r2SCAN+rVV10 gives skutterudite NiSb3 a net moment of 0.00 μB per atom.